First-principles data

Compound & Space group & Case & Theory & Shortest interatomic distance d(Ti–Si) at the highest stress for pairs that were neighbours before straining [Å] & Length of the longest original Ti–Si bond at the stress maximum [Å] & min. Si-Si distance at max. stress (neighbors defined at zero strain) [Å] & Largest separation of initially neighboring silicon atoms at the highest stress reached [Å] \\
\hline
TiSi2 & Fddd, #70 & C54-type structure, setting with b < a < c, [010] tensile loading, remaining stresses relaxed to zero & DFT (r2SCAN) & 2.59 & 3.19 & 2.61 & 3.16 \\